r2SCAN meta-GGA gives a V_As-Si_Ga pair in CuAu-I ordered In0.5Ga0.5As (space group P-4m2) (net charge 0 e, In/Ga ordering on alternate (001) planes, unlike the near-random real alloy) (remark: the vacancy's electrons may be shared out unevenly) a 2-atom average of the In net atomic charge (Bader) at 2.7 Å from the defect center of 0.54 e, a 2-atom average of the As net atomic charge (Bader) at 3.1 Å from the defect center of -0.75 e, a Bader charge on a single As atom at 3.2 Å from the defect centre of -0.77 e, a Bader charge on a single Ga atom at 3.7 Å from the defect centre of 0.60 e, a 2-atom average of the As net atomic charge (Bader) at 4.0 Å from the defect center of -0.67 e and a 2-atom average of the Ga net atomic charge (Bader) at 4.3 Å from the defect center of 0.67 e.
r2SCAN meta-GGA predicts that Ti5Si3 (space group P63/mcm) (Mn5Si3-type, (01-10)[0001] shear, other stress components relaxed) has a shear modulus G at small strain of 102 GPa.
RPBE//rev-vdW-DF2 predicts that the reaction IrF6* → IrF5* + F* on Si-terminated IrSi(011) (axes b < a < c) precovered with 7.6 I per nm² (lateral cell area: 1.57 nm²) (remark: the layer rearranges into a higher form than its reference, and a lower one may exist; the clean surface's value is doubtful) has a ΔETS relative to the clean surface (gas-phase reference for both) of 2.77 eV.
PBEsol ΔSCF on HSE06 geometries predicts that a Hf atom (bonded to 5 O at 1.95 to 2.20 Å and 1 H at 2.02 Å; bonded to the added H; 0.8 Å into the amorphous HfO2 from the interface) at an O vacancy with added H (charge +1; 1.2 Å into the amorphous HfO2 from the interface) in a stack of amorphous SiO2 capped with amorphous HfO2 (remark: atoms' shifts narrowly missed their lab check; one small model of the interface; the frozen core made Hf's shifts 21% too large in test molecules) has a Hf 4f CLS vs. the same atom with the defect absent of 0.30 eV, an initial-state contribution to the Hf 4f core-level shift relative to the same atom without the defect of 0.39 eV and a core-hole screening contribution to the Hf 4f shift with respect to the same atom in the absence of the defect of -0.09 eV.
harmonic transition-state theory on optB88-vdW//rev-vdW-DF2 predicts that the reaction Ni(CH2CHCH2)(Cp)* → Ni(CH2CHCH2)* + (Cp)* on Si-terminated NiSi2(111) precovered with 5.2 H per nm² (lateral cell area: 1.15 nm²) (remark: the same calculation in rev-vdW-DF2 missed its lab check on clean surfaces' barriers; DFT didn't follow the whole path; may be too fast, as any rise to the separated fragments isn't counted) has a log10 of the forward rate coefficient in s⁻¹ at 200 °C of 8.7, a log10 of the forward rate coefficient in s⁻¹ at 300 °C of 9.6, a log10 of the forward rate coefficient in s⁻¹ at 400 °C of 10.2 and a log10 of the reactive sticking coefficient at 300 °C, neglecting site blocking by the layer of 0.0.
LAK on r²SCAN geometries gives an In atom (bonded to 6 O; 3.91 Å from the defect) at an O vacancy holding one H (charge +1; as H on metal; the missing O was bonded to 4 In; nearest metals In at 2.1 Å, In at 2.2 Å, In at 2.6 Å, In at 2.6 Å and In at 3.7 Å) in amorphous 3:1:1 indium-gallium-zinc oxide (remark: such values missed their lab check, which had only other elements; a learned potential made the glass; the sign means little, as η is near 1) a ¹¹⁵In nuclear quadrupole coupling constant (C_Q) of 224 MHz.
PBEsol ΔSCF on r²SCAN+rVV10 geometries gives a B atom (bonded to 3 F, and to N of the surface) of intact adsorbed BF3 on NH-terminated TiN(111) (1 ML of NH on the sites of the next N layer) (coverage 1.08 × 10¹⁴ cm⁻²) (remark: its lab check passed, but had no case like this; an idealized termination) a B 1s binding energy (referenced to the Fermi level, calibrated to one measured line) of 193.19 eV.
RPBE//rev-vdW-DF2 predicts that the reaction Si2H6* → SiH3SiH2* + H* on Si-terminated NbSi2(10-12) precovered with 7.8 CH3O per nm² (lateral cell area: 1.53 nm²) (remark: not checked against measurements; the surface itself rearranges; an adsorbed state may be short-lived; it may split as it lands) has a ΔrE for separately adsorbed species of 1.72 eV.